Simulation summary

formula, space group, method, result
monoclinic NaBiB2O5, C2, r2SCAN shifted to the HSE06 gap with spin–orbit coupling, refractive index at long wavelengths 1.79; electronic permittivity 3.22; refractive index at 589 nm 1.83; birefringence at long wavelengths 0.126; birefringence at 589 nm 0.142; Abbe number 29
Ac2CuO4, I4/mmm, DFT-r2SCAN, energy above hull 0.0 meV/atom; cohesive energy 6.02 eV/atom; density 9.46 g/cm³; formation energy with spin-orbit coupling -2.824 eV/atom
monoclinic RbAgHfTeSe2, P21/m, r2SCAN+rVV10, mean Bader charge (Rb) 0.80 e; mean Bader charge (Ag) 0.08 e; mean Bader charge (Hf) 2.05 e; mean Bader charge (Te) -0.70 e; mean Bader charge (Se) -1.12 e
rhombohedral Rb2SrBe2H8, R-3m, r2SCAN+rVV10, hole mass (in the ab plane) 3.9 m_e; hole mass (along c) 2.2 m_e
monoclinic La6SiSe3S2, C2/m, r2SCAN+rVV10, interband ε2 (3 eV) 4.5; interband ε2 (5 eV) 7.0
monoclinic Na2FeCl2F4, C2/m, r2SCAN+U shifted to the HSE06 gap, refractive index at long wavelengths 1.69; electronic permittivity 2.85; refractive index at 589 nm 1.77; birefringence at long wavelengths 0.339; birefringence at 589 nm 0.476; onset of direct absorption at 1 per μm 2.42 eV
trigonal YScCu2Ga2, P-3m1, DFT-r2SCAN, volume 17.8 Å³/atom
monoclinic Sr2CeUO6, P21/c, r2SCAN+U, field gradient Vzz (Sr) -6.00 ×10²¹ V/m²; field gradient's asymmetry (Sr) 0.51; quadrupole coupling size (Sr) 44.3 MHz; highest NQR line (Sr) 7.22 MHz
monoclinic YAl7N8, Cm, r2SCAN shifted to the HSE06 gap, refractive index at long wavelengths 2.09; electronic permittivity 4.36; refractive index at 589 nm 2.13; birefringence at long wavelengths 0.012; birefringence at 589 nm 0.014; Abbe number 35
tetragonal Sr3PbTe4, P4/mmm, DFT-HSE06, calculated least direct gap 1.83 eV; calculated band gap with spin-orbit coupling 1.15 eV; calculated least direct gap with spin-orbit coupling 1.15 eV
Pb2Pt3O8, C2/m, r2SCAN+rVV10, electron mass (along b) 0.85 m_e; electron mass (at 7° from a) 1.2 m_e; electron mass (at 7° from the normal to the ab plane) 2.1 m_e
orthorhombic SrNi2Ti2O7, Fmm2, r2SCAN+U, distance to the next valence band of its spin 0.01 eV